Computed values

Ag2AsPN4 (I-4)
functional: DFT (LDA)
remark: doubtful: it includes the strain energy of another functional's geometry
mixing energy relative to AgPN₂ and AgAsN₂ in the I4̄2d structure: 4.294 meV atom⁻¹